With r2SCAN+rVV10, we obtain for EtSH adsorbed on bare monoclinic ZrO2(001) (molecularly adsorbed at 0.93 per nm²) (remark: the surface is metastable, as it has a lower form; at best metastable, as a reacted form is lower in r2SCAN+rVV10) a length of the shortest adsorbate-to-surface S-Zr bond of 2.77 angstrom, a closest H···O hydrogen-bonding contact, adsorbate S-H as donor of 1.99 angstrom and a largest Δd(S-H) on adsorption of 0.022 angstrom.